First-principles data

formula & space group & case & method & remark & result \\
\hline
Ga4AsP3 & P-43m & Sb substituting for As, 1 in 4 & PBEsol & - & cell parameter a 5.521 Å; avg. dopant–NN distance (4 neighbors) 2.556 Å; relative change in volume per atom 1.548 % \\
Cu2Cd5 & P63/mmc & neutral H interstitial, 28-atom cell, Cd-rich & vdW-DF & doubtful: it includes the strain energy of another functional's geometry & formation enthalpy 0.71 eV \\